Calculated properties

At the DFT (PBEsol) level, the step along [010] on the Al-ended (100) surface of NiAl [Pm-3m] (unreconstructed, one layer high, from the vicinal (501) surface with terraces 14.3 Å wide, lowest-energy edge termination in PBEsol at midway chemical potentials, whose least coordinated atom is Al with 8 neighbours, with 0.5 fewer Al atoms per period than the crystal and its terraces would have) shows a reduction in step energy per period due to relaxation of 112 meV, an additional missing neighbours per period along the step compared with the terraces (within 2.98 Å) of 2, a periodicity L along the step direction of 2.86 Å and a height of the surface step of 2.86 Å.
At the ωB97M-V//ωB97X-D3(BJ) level, gaseous InH2(OH) (name: dihydrido(hydroxo)indium) (remark: not checked against measurements) shows an ionisation energy (vertical) of 10.74 eV, an IP_ad of 9.76 eV, an adiabatic electron affinity of 0.56 eV and a vertical detachment energy (VDE) of the anion of 1.37 eV.
At the r2SCAN+rVV10//PBE0-D3(BJ) level, the gas-phase reaction cyclo[C(CHCH3)CHCHCHCH] → cyclo[C(CHCH2)CHCHCHCH] + H shows a ΔH_rxn at 298 K of 314.3 kJ/mol.
At the HSE06-D3(BJ)//r2SCAN+rVV10 level, the etch step *Al + *NH2 + HF(g) + H2O(g) → *Al-F + H2O(g) + NH3(g) (HF turning NH2 into NH3, with H2O as the proton's relay) on (0001) surface of AlN with 3/4 of the first-layer aluminum atoms bonded to NH2 and 1/4 to NH3 (cell area 1.00 nm²) (remark: not checked against measurements; includes a rearrangement after desorption; the polar slab has an unscreened field) shows an energy to remove the two co-adsorbed product molecules to the gas phase of -1.90 eV.
According to DFT (PBEsol), the band of the bend of OH bonded to two Al (the higher in wavenumber of 2 such; 2 modes per cell) at the reacting site after the step O-H* + HfCl4 → O-HfCl3* + HCl on hydroxylated α-Al2O3(0001), with 15.3 bridging OH per nm² (1.4 nm² cell) (remark: not checked against measurements; the product may have lower forms) has an IR intensity per cell from the dynamic dipole normal to the surface of 37 km/mol.
At the rev-vdW-DF2 level, a bilayer of α-In2Se3 (fourfold side up) on α-In2Se3 (fourfold side down) in AbBcA AcBbA stacking (strain: +2% biaxial, stacking order: bottom → top, anions: uppercase) (remark: not checked against measurements; sensitive to the choice of valence shells) shows a total energy minus that of the AbBcA BaCcB-stacked structure of 123.65 meV per unit cell and an interlayer distance between facing atomic planes of 3.819 Å.
According to r2SCAN+rVV10, the reaction Cl* + H* → HCl(g) (recombinative desorption) at the two atoms of one dimer (Si-Cl and Si-H) on otherwise H-covered Si(001)-2×1 under −1.5% in-plane strain (2.29 nm² supercell) has a ZPE contribution to the reaction energy, taken to the separated products of -0.08 eV.
At the DD-PBE0 on HSE06 geometries level, Cu_Hf in HfZrO4 [Pc] (polar orthorhombic phase, Hf and Zr in alternate (001) planes, charge -2, spin 1/2, about C1 symmetry, nucleus: Zr with 7 O at 2.02 to 2.37 Å, 3.62 Å from the atom with the most spin) (remark: not checked against measurements) shows a quadrupolar coupling constant of ⁹¹Zr of 26.4 MHz.
At the scalar-relativistic r2SCAN level, a neutral P atom interacting with a neutral Ca atom in vacuum (lowest state found, φ defined by V(r) = (Z_1Z_2e²/4πε_0r)φ(r)) (remark: not checked against measurements) shows a screening function χ at an internuclear separation of 1.6 Å of 0.00222, a screening function χ at an internuclear separation of 1.8 Å of 0.000726, a screening function χ at an internuclear separation of 2 Å of -0.000165 and a screening function χ at an internuclear separation of 2.2 Å of -0.000614.
At the DFT (r2SCAN) level, P on In's site in zinc-blende InP [F-43m] (in its lowest form at each charge) shows a relaxation volume ΔV_rel of the +1 charge state, Fermi energy at the valence band edge of -9.7 Å^3, a relaxation volume for q = +1, EF at the CBM of 4.0 Å^3, a slope of defect formation energy vs. (001) biaxial tensile strain, charge state +1, Fermi level at VBM of 38 meV/%, a strain derivative of the defect formation energy for uniaxial stress along [110] (tensile strain positive), charge state +1, EF at the VBM, minimum over defect orientations of -3 meV/% and a formation energy change per unit tensile strain under [110] uniaxial stress, highest value over orientations, q = +1, EF at the valence band maximum of 41 meV/%.
At the ωB97M-V/C-PCM//B3LYP-D4 level, Si-N hydrolysis in Si(OH)3-NHSiH3 (SiN cluster model, aqueous, ethylenediamine-assisted) (3 additional explicit H₂O, etchant at 1 mol L⁻¹, associative reaction path) (remark: this method missed its lab check) shows a G_rel of the product complex (25 °C, reference: infinitely separated reactants) of -9.1 kJ/mol.
According to DFT (r2SCAN), an In atom (bonded to 6 O; 3.68 Å from the defect) at interstitial H (charge -1; as a hydroxyl; nearest metals In at 2.6 Å, In at 2.6 Å, In at 2.8 Å, In at 2.9 Å and In at 3.0 Å) in amorphous In-Ga-Zn oxide (In:Ga:Zn = 10:1:1) (remark: not checked against measurements; a learned potential made the glass; it may ionize in a larger cell; metals trap two of the electrons, and in HSE06 such forms are almost never as stable as charge +1; includes a lasting rearrangement of the glass; without the cell's charged background, about 0.2 eV higher per unit of positive charge; with the core hole its sign may differ) has an initial-state contribution to the In 1s binding energy shift from the average over In atoms in the defect-free film of 0.10 eV and an initial-state In 1s core-level binding energy shift relative to the same atom in the defect-free structure of -0.18 eV.
At the RPBE on r2SCAN geometries level, Co_Ru in Ru [P63/mmc] (remark: not checked against measurements) shows an E_sol(Co) vs. bulk Co of 0.40 eV.
According to optB88-vdW//rev-vdW-DF2, the reaction H2* → 2 H* on Si-terminated CoSi2(111) precovered with 16.1 Si per nm² (supercell area of 1.12 nm²) (remark: the same calculation in rev-vdW-DF2 missed its lab check on clean surfaces' barriers; the clean surface was searched harder than the layer; the clean surface's value is doubtful; it binds differently on the clean surface) has a transition-state energy relative to that on the clean surface, both referenced to the gas phase of 0.22 eV.
According to ωB97M-V//ωB97X-D3(BJ), gaseous RhI2 (name: rhodium diiodide) (remark: a ground state's spin is unsure) has a spin multiplicity of the ground state of 4.
According to RPBE//rev-vdW-DF2, the reaction Ru(Me-amd)2* → Ru(CH3NC(CH3)NCH2)(Me-amd)* + H* on Ru/Si-terminated CsCl-type RuSi(110) (Me-amd: N,N'-dimethylacetamidinate) (remark: the barrier may be far too high, as the path may not begin at the reactant's lowest pose) has an Ea from the adsorbed reactant of 1.27 eV.